According to HISS, GaB4As5 (space group Cm) has an atomic volume of 15 Å3/atom.